Li6FeN4 (space group P42/nmc) by DFT (r2SCAN) -> net magnetic moment μ 0.00 μ_B/atom